α-titanium carbosilicide, dilute limit of Br doping
functional: r²SCAN
enthalpy of solution of Br substituting for C: 3.14 eV
heat of solution of bromine on the carbon sublattice at the solubility limit: 4.81 eV
Br_C defect relaxation volume ΔV$_{rel}$: 12.9 Å³